Task: estimate the B3LYP-D4/C-PCM result for the fourth intermediate in the aqueous cleavage of the Si-N bond of Si(NH2)2F-NHSiH3 (a cluster model of silicon nitride) by NH3 (3 further explicit waters, etchant at 1 mol/L, associative path; at this point: adduct).
Answer: Si-N distance (bond to the leaving group) 1.956 Å, Si-O distance (new bond) 1.727 Å and angle between the new bond and the bond to the leaving group 92 degrees

Task: estimate the B3LYP-D4/C-PCM result for the third transition state for Si–N bond breaking in silicon nitride wet etching by aqueous HF2⁻ (cluster model SiF3-N(SiH3)2) (3 further explicit waters, etchant at 1 mol/L, associative path; at this point: 2 H transfers).
Answer: Si-N distance (bond to the leaving group) 1.893 Å and magnitude of the imaginary frequency 554 cm-1

Q: What does B3LYP-D4/C-PCM give for the second transition state in the aqueous cleavage of the Si-N bond of SiH2(NH2)-NHSiH3 (a cluster model of hydrogen-rich nitride or polysilazane) by HF (3 further explicit waters, etchant at 1 mol/L, associative path; at this point: Si-O forms and 2 H transfers)?
A: The Si-N distance (bond to the leaving group) is 1.912 Å, the magnitude of the imaginary frequency is 1077 cm-1, the Si-O distance (forming bond) is 2.069 Å and the angle between the forming bond and the bond to the leaving group is 90 degrees.

Task: estimate the B3LYP-D4/C-PCM result for the second transition state in the aqueous cleavage of the Si-N bond of Si(OSiH3)2(OH)-NHSiH3 (a cluster model of silicon oxynitride) by F⁻ (3 further explicit waters, etchant at 1 mol/L, associative path; at this point: H transfer).
Answer: Si-N distance (bond to the leaving group) 1.911 Å and magnitude of the imaginary frequency 963 cm-1

Task: estimate the B3LYP-D4/C-PCM result for intermediate IM1 of aqueous-phase Si–N cleavage by H3PO4 in the Si3N4 model cluster Si(NH2)2F-NHSiH3 (4 further explicit waters, etchant at 1 mol/L, associative path; at this point: adduct).
Answer: Si-N distance (bond to the leaving group) 1.722 Å, Si-O distance (new bond) 1.700 Å and angle between the new bond and the bond to the leaving group 118 degrees

Q: What does B3LYP-D4/C-PCM give for the first intermediate in the aqueous cleavage of the Si-N bond of Si(OH)3-NH2 (a cluster model of silicon nitride) by OH⁻ with N(CH3)4⁺ (3 further explicit waters, etchant at 1 mol/L, its parts already together, associative path; at this point: adduct)?
A: The Si-N distance (bond to the leaving group) is 1.762 Å.

Task: estimate the B3LYP-D4/C-PCM result for intermediate IM1 of aqueous-phase Si–N cleavage by NH3 in the Si3N4 model cluster Si(NH2)3-N(SiH3)2 (3 further explicit waters, etchant at 1 mol/L, associative path; at this point: adduct).
Answer: Si-N distance (bond to the leaving group) 1.826 Å, Si-O distance (new bond) 1.658 Å and angle between the new bond and the bond to the leaving group 94 degrees

Task: estimate the B3LYP-D4/C-PCM result for the first transition state in the aqueous cleavage of the Si-N bond of Si(NHSiH3)2F-NHSiH3 (a cluster model of silicon nitride) by HO2⁻ (keeping its O-O bond) (3 further explicit waters, etchant at 1 mol/L, associative path; at this point: Si-O forms).
Answer: Si-N distance (bond to the leaving group) 1.700 Å, magnitude of the imaginary frequency 36 cm-1, Si-O distance (forming bond) 2.918 Å and angle between the forming bond and the bond to the leaving group 73 degrees

Task: estimate the B3LYP-D4/C-PCM result for TS2 of Si-N scission by HF(aq) (silicon nitride modeled as the cluster Si(NHSiH3)(NH2)2-NH2) (3 further explicit waters, etchant at 1 mol/L, associative path; at this point: Si-N breaks).
Answer: Si-N distance (bond to the leaving group) 2.913 Å and magnitude of the imaginary frequency 63 cm-1

Q: What does B3LYP-D4/C-PCM give for the first intermediate in the aqueous cleavage of the Si-N bond of Si(OH)3-NH2 (a cluster model of silicon nitride) by acid hydrolysis with H3O⁺ (3 further explicit waters, etchant at 1 mol/L, associative path; at this point: adduct)?
A: The Si-N distance (bond to the leaving group) is 1.921 Å.

Q: What does B3LYP-D4/C-PCM give for the third transition state in the aqueous cleavage of the Si-N bond of SiF3-N(SiH3)2 (a cluster model of silicon nitride) by two HF (3 further explicit waters, etchant at 1 mol/L, its parts already together, associative path; at this point: Si-O forms)?
A: The Si-N distance (bond to the leaving group) is 1.957 Å, the magnitude of the imaginary frequency is 77 cm-1, the Si-O distance (forming bond) is 3.026 Å and the angle between the forming bond and the bond to the leaving group is 85 degrees.

Q: What does ωB97X-D3(BJ) give for the transition state of the gas-phase reaction HN(CH3)2 + Si(OCH3)(OSiH3)3 → CH3OH + Si(OSiH3)3(N(CH3)2) (singlet path, step 2 of 2; second reactant: a molecular model of a methoxy group; surface modeled: silica)?
A: The Si-N distance (bond that the reaction forms) is 1.82 Å and the Si-N Mayer bond order (bond that the reaction forms) is 0.88.

Q: What does B3LYP-D4/C-PCM give for the fifth transition state in the aqueous cleavage of the Si-N bond of Si(OSiH3)(NH2)2-NHSiH3 (a cluster model of silicon oxynitride) by HF (3 further explicit waters, etchant at 1 mol/L, associative path; at this point: Si-N breaks)?
A: The Si-N distance (bond to the leaving group) is 2.861 Å and the magnitude of the imaginary frequency is 39 cm-1.

Q: What does B3LYP-D4/C-PCM give for the first transition state in the aqueous cleavage of the Si-N bond of Si(NH2)2F-NHSiH3 (a cluster model of silicon nitride) by acid hydrolysis with H3O⁺ (1 further explicit water, etchant at 1 mol/L, associative path; at this point: Si-O forms)?
A: The Si-N distance (bond to the leaving group) is 1.684 Å, the magnitude of the imaginary frequency is 76 cm-1, the Si-O distance (forming bond) is 2.898 Å and the angle between the forming bond and the bond to the leaving group is 73 degrees.

Q: What does B3LYP-D4/C-PCM give for the first intermediate in the aqueous cleavage of the Si-N bond of Si(OSi(OH)3)(OH)2-NHSiH3 (a cluster model of nitride with silica on it) by F⁻ (3 further explicit waters, etchant at 1 mol/L, associative path; at this point: adduct)?
A: The Si-N distance (bond to the leaving group) is 1.733 Å, the Si-F distance (new bond) is 1.777 Å and the angle between the new bond and the bond to the leaving group is 88 degrees.

Task: estimate the B3LYP-D4/C-PCM result for the first transition state in the aqueous cleavage of the Si-N bond of Si(NH2)2(OH)-NHSiH3 (a cluster model of silicon nitride) by water (helped by acetic acid) (3 further explicit waters, etchant at 1 mol/L, associative path; at this point: Si-O forms).
Answer: Si-N distance (bond to the leaving group) 1.711 Å, magnitude of the imaginary frequency 116 cm-1, Si-O distance (forming bond) 2.347 Å and angle between the forming bond and the bond to the leaving group 82 degrees

Task: estimate the B3LYP-D4/C-PCM result for the fourth transition state in the aqueous cleavage of the Si-N bond of Si(NH2)3-NHSi(CH3)3 (a cluster model of SiCN) by HF (3 further explicit waters, etchant at 1 mol/L, associative path; at this point: Si-N breaks).
Answer: Si-N distance (bond to the leaving group) 2.794 Å and magnitude of the imaginary frequency 62 cm-1

Task: estimate the B3LYP-D4/C-PCM result for the first intermediate in the aqueous cleavage of the Si-N bond of Si(NH2)(OH)2-NHSiH3 (a cluster model of silicon nitride) by HF with H3O⁺ (3 further explicit waters, etchant at 1 mol/L, its parts already together, associative path; at this point: adduct).
Answer: Si-N distance (bond to the leaving group) 1.717 Å, Si-F distance (new bond) 1.731 Å and angle between the new bond and the bond to the leaving group 91 degrees

Task: estimate the B3LYP-D4/C-PCM result for the second transition state in the aqueous cleavage of the Si-N bond of Si(NH2)2F-NH2 (a cluster model of silicon nitride) by F⁻ (3 further explicit waters, etchant at 1 mol/L, associative path; at this point: 2 H transfers).
Answer: Si-N distance (bond to the leaving group) 1.726 Å and magnitude of the imaginary frequency 782 cm-1

Q: What does B3LYP-D4/C-PCM give for intermediate IM1 of aqueous-phase Si-N bond hydrolysis facilitated by H3PO4 in the Si3N4 model cluster Si(NH2)2F-N(SiH3)2 (3 further explicit waters, etchant at 1 mol/L, associative path; at this point: adduct)?
A: The Si-N distance (bond to the leaving group) is 1.736 Å, the Si-O distance (new bond) is 1.859 Å and the angle between the new bond and the bond to the leaving group is 91 degrees.

Q: What does B3LYP-D4/C-PCM give for the first intermediate in the aqueous cleavage of the Si-N bond of Si(NH2)3-NHBH2 (a cluster model of SiBN) by acid hydrolysis with H3O⁺ (3 further explicit waters, etchant at 1 mol/L, associative path; at this point: adduct)?
A: The Si-N distance (bond to the leaving group) is 1.766 Å, the Si-O distance (new bond) is 1.895 Å and the angle between the new bond and the bond to the leaving group is 88 degrees.

Q: What does ωB97X-D3(BJ) give for gaseous Si(NCO)⁺ (singlet, cation of: (isocyanato)silicon)?
A: The Si-N distance is 1.616 Å.

Task: estimate the B3LYP-D4/C-PCM result for the second transition state in the aqueous cleavage of the Si-N bond of Si(OSi(OH)3)(OH)2-NHSiH3 (a cluster model of nitride with silica on it) by HF (3 further explicit waters, etchant at 1 mol/L, associative path; at this point: Si-N breaks).
Answer: Si-N distance (bond to the leaving group) 2.449 Å and magnitude of the imaginary frequency 167 cm-1

Task: estimate the B3LYP-D4/C-PCM result for the first intermediate in the aqueous cleavage of the Si-N bond of Si(NH2)3-NH2 (a cluster model of silicon nitride) by HF with H3O⁺ (3 further explicit waters, etchant at 1 mol/L, its parts already together, associative path; at this point: adduct).
Answer: Si-N distance (bond to the leaving group) 1.880 Å, Si-O distance (new bond) 1.814 Å and angle between the new bond and the bond to the leaving group 89 degrees

Q: What does ωB97X-D3(BJ) give for the reactant complex of the gas-phase ligand exchange SiH3N(CH3)2 + AlH(CH3)2 → SiH4 + Al(N(CH3)2)(CH3)2 (S = 0)?
A: The Si-N distance (bond that the reaction breaks) is 1.79 Å, the Si-N Mayer bond order (bond that the reaction breaks) is 0.88, the Al-H distance (bond that the reaction breaks) is 1.62 Å, the Al-H Mayer bond order (bond that the reaction breaks) is 0.90, the Si-H distance (bond that the reaction forms) is 2.80 Å and the Si-H Mayer bond order (bond that the reaction forms) is 0.05.

Task: estimate the ωB97X-D3(BJ) result for the gas-phase protolysis Si(CH3)3(N(CH3)2) + HCl → SiCl(CH3)3 + HN(CH3)2.
Answer: Si-N distance (reacting bond in the first reactant) 1.74 Å, Si-N Mayer bond order (reacting bond in the first reactant) 1.07, Hirshfeld charge on the Si in the first reactant 0.41 e, H-Cl distance (reacting bond in the second reactant) 1.28 Å and H-Cl Mayer bond order (reacting bond in the second reactant) 0.99

Q: What does B3LYP-D4/C-PCM give for the second transition state in the aqueous cleavage of the Si-N bond of Si(NH2)3-N(SiH3)2 (a cluster model of silicon nitride) by water (helped by ethylenediamine) (3 further explicit waters, etchant at 1 mol/L, associative path; at this point: H transfer)?
A: The Si-N distance (bond to the leaving group) is 1.791 Å and the magnitude of the imaginary frequency is 1064 cm-1.

Task: estimate the B3LYP-D4/C-PCM result for TS3 of the aqueous Si(NHSiH3)2F-NHSiH3 + H2O reaction assisted by H2SO4 (Si–N cleavage, cluster model of SiN_x) (3 further explicit waters, etchant at 1 mol/L, its parts already together, associative path; at this point: Si-O forms).
Answer: Si-N distance (bond to the leaving group) 1.883 Å, magnitude of the imaginary frequency 81 cm-1, Si-O distance (forming bond) 2.999 Å and angle between the forming bond and the bond to the leaving group 64 degrees

Q: What does ωB97X-D3(BJ) give for gaseous Si(NH2)(NMe2)3 (name: aminotris(dimethylamino)silane)?
A: The Si-N distance (center to ligand) is 1.722 Å, the smallest N-Si-N angle is 105 degrees and the largest N-Si-N angle is 113 degrees.

Q: What does B3LYP-D4/C-PCM give for the first intermediate in the aqueous cleavage of the Si-N bond of Si(NH2)F2-NH2 (a cluster model of silicon nitride) by water (helped by H3PO4) (3 further explicit waters, etchant at 1 mol/L, associative path; at this point: adduct)?
A: The Si-N distance (bond to the leaving group) is 1.969 Å, the Si-O distance (new bond) is 1.662 Å and the angle between the new bond and the bond to the leaving group is 91 degrees.

Task: estimate the B3LYP-D4/C-PCM result for the third intermediate in the aqueous cleavage of the Si-N bond of Si(NH2)2F-NHSiH3 (a cluster model of silicon nitride) by H3PO4 with H3O⁺ (3 further explicit waters, etchant at 1 mol/L, its parts already together, associative path; at this point: adduct).
Answer: Si-N distance (bond to the leaving group) 1.761 Å

Q: What does B3LYP-D4/C-PCM give for the intermediate in the aqueous cleavage of the Si-N bond of Si(OH)3-NH2 (a cluster model of silicon nitride) by water (1 further explicit water, in pure water, associative path; at this point: adduct)?
A: The Si-N distance (bond to the leaving group) is 1.980 Å.